r2SCAN on HSE06 geometries run on low quartz (SiO₂), v_O–Ge_Si, charge +1, spin 1/2, about C1 symmetry, nucleus: O with 2 Si at 1.61 Å, 4.28 Å from the atom with the most spin (remark: this charge is never the stable one) finished: quadrupole coupling eQVzz/h of ¹⁷O = -5.14 MHz, net spin on the atom (in its Voronoi cell) = 0.004 electrons
HSE06 ΔSCF on r2SCAN geometries run on amorphous In-Ga-Zn oxide (In:Ga:Zn = 2:2:1), In atom (neighbours O at 2.12, 2.15, 2.19, 2.20, 2.22 and 2.35 Å; nearest metal Zn at 2.92 Å), defect-free, quenched sample 3 (remark: not checked against measurements; a learned potential made the glass) finished: core-level In 3d binding-energy shift (relative to its element's mean in the defect-free film) = -0.28 eV
a collision-limit estimate on CCSD(T)//PBE0-D3(BJ) run on the gas-phase reaction WF6(NH3) → WF6 + NH3 (remark: not checked against measurements; at the collision or kT/h limit) finished: log10 of an upper bound on the high-pressure rate constant in s⁻¹ (300 °C) = 13.1
harmonic transition-state theory on RPBE//rev-vdW-DF2 run on dissociation of adsorbed CH₂NH₂ into adsorbed CHNH₂ and H on Ru(0001) finished: log10 of the forward rate constant in s⁻¹ (200 °C) = 10.3, log10 of the forward rate constant in s⁻¹ (300 °C) = 10.8, log10 of the forward rate constant in s⁻¹ (400 °C) = 11.1, log10 of the backward rate constant in s⁻¹ (300 °C, per site at unit coverages) = 8.2
r2SCAN run on amorphous InGaZnO4, O atom (bonded to 2 In and 2 Zn; 3.12 Å from the defect) at an O vacancy (charge 0; the missing O was bonded to 1 In and 2 Ga; nearest metals Ga at 1.6 Å, Ga at 1.8 Å, In at 2.3 Å, Zn at 2.9 Å and Zn at 3.0 Å) (remark: not checked against measurements; a learned potential made the glass; with the core hole its sign may differ) finished: initial-state O 1s binding-energy shift (relative to its element's mean in the defect-free film) = -0.04 eV, initial-state O 1s binding-energy shift (relative to the same atom without the defect) = -0.11 eV
detailed balance with unit sticking on r2SCAN+rVV10//rev-vdW-DF2 run on SiFI₃ adsorbed on the Si-terminated C54 TiSi₂(111) surface (remark: the same calculation in rev-vdW-DF2 missed its lab check on binding energies) finished: log10 of the desorption rate constant in s⁻¹ (200 °C) = 11.2, log10 of the desorption rate constant in s⁻¹ (300 °C) = 12.2, log10 of the desorption rate constant in s⁻¹ (400 °C) = 12.8
r2SCAN+rVV10 run on hydrogenated amorphous carbon (a-C:H) with 36% H (modelled as C96H54), one CO2 molecule, at one cell's bottleneck, in a ring of 24 C atoms, centred 2.03 Å from the nearest atom of the undisturbed glass, closest contact O to H 1.91 Å, at the transition state (remark: the glass is a bond-switching model; for the intact gas, which may also react with the glass) finished: harmonic wavenumber of the guest with the glass held still (7th highest mode) = 160 cm-1, harmonic wavenumber of the guest with the glass held still (8th highest mode) = 110 cm-1
ωB97M-V/SMD//B3LYP-D4 run on the aqueous cleavage of the Ga-O bond of Ga(OH)2(H2O)-OSi(OH)3 (a cluster model of a silicate of Ga) by water, 3 further explicit waters, in pure water, hydrolysis (remark: this method missed its lab check; rough, as its top isn't a saddle; the metal has fewer neighbors than in many solids, so may react far more easily than its film; the metal may hold too few waters; ωB97M-V's barriers on metals are below measured ones; forms with a further bridge, which can be much lower, were left out) finished: Gibbs energy barrier at 25 °C (largest rise from the reactants or any minimum reached first) = 32.8 kJ/mol, log10 of the Eyring rate per bond in s⁻¹ (25 °C, in pure water) = 7.0
PBE0-D3(BJ)/SMD//B3LYP-D4 run on formation of SiF(OH)₃ and Si(OH)(OSiH₃)₃ from HF and Si(OH)₃(OSi(OSiH₃)₃) in an aqueous medium, in pure water, 1 M undissociated molecules, continuum solvation only (remark: checked against only a few measurements; the continuum hydrates HF too weakly) finished: Gibbs energy of reaction at 25 °C = -28.5 kJ/mol
LAK on r2SCAN geometries run on amorphous mixed oxide of indium, gallium and zinc in the atomic proportions 1:3:2, O atom (bonded to 3 In and 1 Zn; 3.94 Å from the defect) at interstitial H (charge -1; as a hydroxyl; nearest metals Zn at 2.4 Å, Zn at 2.5 Å, Zn at 2.8 Å, In at 2.9 Å and Ga at 2.9 Å) (remark: such values missed their lab check; a learned potential made the glass; metals trap two of the electrons, and in HSE06 such forms are almost never as stable as charge +1) finished: quadrupole coupling C_Q of ¹⁷O = 2.82 MHz
harmonic transition-state theory on optB88-vdW//rev-vdW-DF2 run on the reaction CH3NH* → CH2NH* + H* on Al-terminated Al3Ti(110) (remark: the same calculation in rev-vdW-DF2 missed its lab check on barriers) finished: log10 of the forward rate constant in s⁻¹ (200 °C) = -1.8, log10 of the forward rate constant in s⁻¹ (300 °C) = 0.7, log10 of the forward rate constant in s⁻¹ (400 °C) = 2.4, log10 of the backward rate constant in s⁻¹ (300 °C, per site at unit coverages) = 7.2
r2SCAN-D4//ωB97X-D3(BJ) run on SiH₃ + OCH₂CF₃ dissociation channel of the isolated SiH₃(OCH₂CF₃) molecule (remark: not checked against measurements) finished: bond dissociation energy at 0 K = 4.40 eV
RPBE//r2SCAN+rVV10 run on initially bare amorphous HfO2, after replacing 5.0 O per nm² by 2 Cl each, reaction O(surface) + Cl2(g) → 2 Cl(surface) + 1/2 O2(g), 1.20 nm² cell (remark: not checked against measurements; a rebuilt layer, which a real surface needn't reach; one patch of a glass that a learned potential made) finished: mean reaction energy (from zero up to this coverage) = -0.12 eV
RPBE//r2SCAN+rVV10 run on amorphous Si3N4 with 4.3 NH2 and 4.3 NH per nm², etch step (*N)2(*NH)SiF + H2O(g) → (*N)(*NH)SiF(OH) + *NH (H2O breaking the Si-N back bond (to *N)), at the Si that starts bonded to F at 1.61, N at 1.70, N at 1.78 and N at 1.82 Å, whose 1.82 Å bond breaks, 1.16 nm² cell (remark: not checked against measurements; its edge-sharing tetrahedra may be unusually reactive; one patch of a glass that a learned potential made; one site of one small amorphous model; the surface is metastable, as it has a lower form) finished: reaction energy (from the separated reactants to the product) = -1.40 eV
rev-vdW-DF2 on r2SCAN+rVV10 geometries run on lone Rh atom on a substrate-free pristine GaSe single layer (remark: not checked against measurements; a trap on the path costs more to leave) finished: barrier to pass through the sheet from where it lands = 0.14 eV
ωB97X-D3(BJ) run on gaseous LiF⁺, doublet, cation of: lithium fluoride finished: Hirshfeld charge on the Li atom = 0.85 e, Hirshfeld charge on the F atom = 0.14 e, Hirshfeld spin population on the Li atom = 0.01, Hirshfeld spin population on the F atom = 0.99
r2SCAN run on GaAs in F-43m, As on Ga's site at the Ga core of the 90° Shockley partial, Burgers vector 1/6⟨112⟩, line along ⟨110⟩, glide plane (111), core structure: glide set, with the double-period reconstruction, one defect per 16.0 Å of line (remark: this method missed its lab check in Si; includes the potential of a charged line, which depends on the cell) finished: binding energy to the dislocation (positive if they attract, Fermi level 0.21 eV above the valence band) = 1.83 eV, binding energy to the dislocation (positive if they attract, Fermi level 0.82 eV above the valence band) = 1.25 eV
PBE0-D3(BJ)/SMD//B3LYP-D4 run on Ti-O bond breaking by H₂O₂(aq), without O-O scission, in TiO₂ modeled as a Ti(OH)₂F-OTi(OH)₃ cluster, with 3 extra explicit water molecules and 1 M etchant, route where the new group first attaches to the metal (remark: this method missed its lab check; includes the metal's uptake of water; the metal may hold too few waters; forms with a further bridge, which can be much lower, were left out) finished: Gibbs energy of the fourth transition state relative to the separated reactants (H transfer, 25 °C) = -12.9 kJ/mol, Gibbs energy of the fourth intermediate relative to the separated reactants (with the bond whole and a new group other than water on the metal, 25 °C) = -24.5 kJ/mol, Gibbs energy of the fifth transition state relative to the separated reactants (Ti-O breaks, 25 °C) = 0.6 kJ/mol, Gibbs energy of the product complex relative to the separated reactants (25 °C) = -17.0 kJ/mol
PBE0-D3(BJ)//ωB97X-D3(BJ) run on gas-phase dissociation CF2=CFCH=CH2 → C2F3 + C2H3, parent molecule: 1,1,2-trifluoro-1,3-butadiene (remark: not checked against measurements) finished: bond dissociation energy at 0 K = 5.26 eV
ωB97M-V//r2SCAN+rVV10 with a CCSD(T) cluster correction run on Cl-covered Si(001)-2×1 with rebonded SB steps, reaction GeH4(g) + Cl* → H* + GeH3Cl(g) (exchange with a surface group; the two bonds swap partners) at a surface Si atom that is rebonded to a step, 4.73 nm² cell (remark: not checked against measurements) finished: activation barrier (from the adsorbed state) = 1.84 eV, transition-state energy (relative to the separated reactants) = 1.51 eV, reverse barrier (from the adsorbed products) = 1.56 eV, overall barrier (largest rise from any state to a later one, desorption included) = 1.84 eV
RPBE//rev-vdW-DF2 run on *CH₂ → *CH + *H on the Al/Co-terminated CoAl(110) facet finished: activation barrier from the adsorbed reactant = 0.06 eV
LC-ωPBE-D3(BJ)/SMD//B3LYP-D4 run on Si-N bond breaking by H2O (aqueous, Si3N4 cluster model Si(OH)₃-NH₂), microsolvated by 6 additional waters, in pure water, associative channel (remark: this method missed its lab check) finished: Gibbs energy of the reactant complex relative to the separated reactants (25 °C) = 7.5 kJ/mol, Gibbs energy of the first transition state relative to the separated reactants (Si-O forms, 25 °C) = 34.6 kJ/mol, Gibbs energy of the first intermediate relative to the separated reactants (adduct, 25 °C) = 29.3 kJ/mol, Gibbs energy of the second intermediate relative to the separated reactants (adduct, 25 °C) = 44.2 kJ/mol, Gibbs energy of the third intermediate relative to the separated reactants (adduct, 25 °C) = -12.2 kJ/mol, Gibbs energy of the fourth transition state relative to the separated reactants (Si-N breaks, 25 °C) = 8.2 kJ/mol
PBEsol ΔSCF on HSE06 geometries run on amorphous InGaZn₄O₇ capped with amorphous Al₂O₃, O atom (bonded to 1 H at 0.98 Å and 2 Zn at 1.93 to 1.97 Å; bonded to the added H; 1.2 Å into the amorphous InGaZn4O7 from the interface) at Si on Zn's site with added H (charge +1; 2.6 Å into the amorphous InGaZn4O7 from the interface) in a stack (remark: atoms' shifts narrowly missed their lab check; one small model of the interface; includes a wider rearrangement of the stack) finished: core-level O 1s binding-energy shift (relative to the same atom without the defect) = 1.50 eV, initial-state part of the O 1s shift (relative to the same atom without the defect) = 0.72 eV, final-state (screening) part of the O 1s shift (relative to the same atom without the defect) = 0.78 eV
LDA run on t-phase Hf₀.₅Zr₀.₅O₂ (P42/nmc) with 6.25% Y (cation-site basis) and 1.56% compensating O vacancies (O-site basis), Hf₁₅Zr₁₅Y₂O₆₃ SQS supercell, one configuration, matched to the polar phase's (111) plane at -1% biaxial strain, own lowest-energy orientation (remark: not checked against measurements) finished: mean optical permittivity = 5.34
HSE06 on r2SCAN geometries run on amorphous mixed oxide of indium, gallium and zinc in the atomic proportions 1:1:2, O atom (bonded to 1 Ga and 2 Zn; to 1 Ga and 3 Zn without the defect; 2.73 Å from the defect) at an O vacancy holding one H (charge +1; as H on metal; the missing O was bonded to 1 Ga and 2 Zn; nearest metals Zn at 1.7 Å, Zn at 1.8 Å, Ga at 2.6 Å, Zn at 3.1 Å and Ga at 3.2 Å) (remark: such values missed their lab check; a learned potential made the glass) finished: quadrupole coupling C_Q of ¹⁷O = -3.10 MHz
harmonic transition-state theory on RPBE//rev-vdW-DF2 run on the reaction SiClI2* → SiClI* + I* on Si-terminated CoSi2(111) finished: log10 of the forward rate constant in s⁻¹ (200 °C) = 11.9, log10 of the forward rate constant in s⁻¹ (300 °C) = 12.0, log10 of the forward rate constant in s⁻¹ (400 °C) = 12.0, log10 of the backward rate constant in s⁻¹ (300 °C, per site at unit coverages) = 8.0
r2SCAN run on amorphous mixed oxide of indium, gallium and zinc in the atomic proportions 1:4:1, O atom (bonded to 2 In and 2 Ga; 3.47 Å from the defect) at interstitial H (charge -1; as a hydroxyl; nearest metals Ga at 2.4 Å, Ga at 2.5 Å, In at 2.6 Å, Ga at 2.7 Å and In at 2.9 Å) (remark: such values missed their lab check; a learned potential made the glass; metals trap two of the electrons, and in HSE06 such forms are almost never as stable as charge +1; includes a lasting rearrangement of the glass) finished: quadrupole coupling C_Q of ¹⁷O = 2.80 MHz, field-gradient asymmetry η = 0.45
r2SCAN run on 2H-WS2 in P63/mmc, Mo on W's site, 2H polytype, at the measured lattice, charge 0, atom: W with 6 S at 2.40 Å, 3.2 Å from the defect finished: Bader charge of W (ground state) = 1.36 e, change in the Bader charge of W (from the perfect crystal) = 0.00 e
optB88-vdW//rev-vdW-DF2 run on the reaction Si(CH3)3(OC(CH3)(CHC(CH3)(O)))* → acac* + Si(CH3)3* on Mo(110), acac: acetylacetonate (remark: the same calculation in rev-vdW-DF2 missed its lab check; it probably has a faster way to split) finished: activation barrier from the adsorbed reactant = 0.71 eV, energy of the transition state relative to the gas-phase reactant = -2.69 eV
rev-vdW-DF2 run on W(CH3C(CH2)(CH3)N)((CH3)3CN) adsorbed on Si-terminated tetragonal WSi2(112) finished: longest C-N bond length within the adsorbate = 1.49 Å
r2SCAN molecular dynamics run on dimerized Si₀.₅Ge₀.₅(100) (2×1) precovered with one H per dimer atom and loaded with an additional 4.9 HCl per nm², recoil ejection of SiCl3 from the surface, COM kick to SiCl₃ along the outward normal, E_recoil = 3.918 eV, 1 Si-Ge bond to slab, group's Si at depth 1.18 Å from topmost atom, A_cell = 1.22 nm², T = 0 K, one run finished: largest displacement in the slab (as the SiCl3 comes clear) = 1.36 Å
HSE06+rVV10 on r2SCAN+rVV10 geometries run on Zn adatom on free-standing graphene with a divacancy (remark: not checked against measurements; a trap on the path costs more to leave) finished: barrier to pass through the sheet from where it lands = 0.48 eV